Computed values

- alpha-CaF2, yttrium-for-calcium substitution (YCa): DFT-HSE06 (remark: the host may rearrange around Y_Ca(-1)) magnetic moment (q = -1) 0 Bohr magnetons
- trigonal F6GeK2, missing potassium atom (VK): r2SCAN with HSE06 band edges (remark: further charges may be stable) (0/−) level relative to the valence band maximum 2.54 eV, (0/−) level's depth below the conduction band minimum 6.21 eV
- beta-H2NiO2(10-10) surface, outermost layer OH, subsurface Ni: r2SCAN+U+rVV10 local magnetic moment of the topmost Ni atoms 1.68 Bohr magnetons
- barium tetragermanate-type BaO9Si4 (P321), chlorine-for-oxygen substitution (ClO), site 6g at 0.11 0.79 0.33: DFT-HSE06 (remark: further charges may be stable) (+/−) level relative to the valence band maximum 5.30 eV, (+/−) level's depth below the conduction band minimum 1.15 eV
- O6SnTi2 (P-31m), nitrogen-for-oxygen substitution (NO): r2SCAN with HSE06 band edges (3+/2+) level relative to the valence band maximum 1.09 eV, (3+/2+) level's depth below the conduction band minimum 2.39 eV
- Ba2BiInS5(100) surface (Cmc21), outermost layer Ba2BiInS5, subsurface Ba2BiInS5: r2SCAN+rVV10 out-of-plane displacement of outer bismuth atoms (positive away from the slab centre) -0.23 angstrom, out-of-plane displacement of outer barium atoms (positive away from the slab centre) -0.13 angstrom, out-of-plane displacement of outer indium atoms (positive away from the slab centre) -0.32 angstrom
- GeSc2Se4 (Fd-3m), self-trapped electron polaron: r2SCAN+rVV10 (remark: no self-trapped carrier was found) energy gain upon self-trapping 0.00 eV
- C3HfNb2(10-12) surface (P-3m1), outermost layer C3HfNb2, subsurface C3HfNb2: DFT-r2SCAN isotropic surface stress f (tensile positive) 3.3 N/m
- BCl2KO3Zn2 (R32), missing oxygen atom (VO): r2SCAN with HSE06 band edges (remark: further charges may be stable) ZPL of the conduction-band-to-defect transition (initial charge state +2) 3.00 eV, Franck-Condon shift dFC for capture of an electron by a center of charge +2 1.76 eV, mean energy of the phonons coupled to electron capture by a center of charge +2 27 meV, lower limit of the Huang-Rhys parameter for electron capture at q = +2 65.9, classical electron capture barrier ΔEb (initial charge +2) 0.22 eV, vertical emission energy for radiative electron capture by the +2 state 1.24 eV
- Cl3NbSe (P2/c): r2SCAN+rVV10 with HSE06 band edges p-type pinning energy E_pin(p) − E_VBM -0.53 eV, n-type doping limit below the CBM 0.01 eV
- ZrV0.25Mn0.75P (Pnma), random alloy: DFT-r2SCAN ΔHf -1.11 eV atom⁻¹
- SrCa3Te4 (Cmmm), (221) surface, ending in SrCaTe2 over Ca2Te2, from the bulk band edges: r2SCAN+rVV10 electron affinity 2.72 eV
- Mn6Sn6Zr(10-11) surface (P6/mmm), outermost layer 2 Sn, subsurface 3 Mn: DFT-r2SCAN local magnetic moment of the topmost Mn atoms 3.98 Bohr magnetons
- S9Sb8Se3 (P-1), missing sulfur atom (VS), site 2i at 0.48 0.81 0.21: DFT-HSE06 (remark: further charges may be stable) (2+/0) level relative to the valence band maximum 1.06 eV, (2+/0) level's depth below the conduction band minimum 0.62 eV
- MgAlRhO4 (Fd-3m), random solid solution: DFT-r2SCAN mean atomic volume 10.3 Å³/atom
- CsPo2Sb (P21/c), hydrogen interstitial (H(i)): DFT-HSE06 (+/−) level relative to the valence band maximum 0.52 eV, (+/−) level's depth below the conduction band minimum 0.23 eV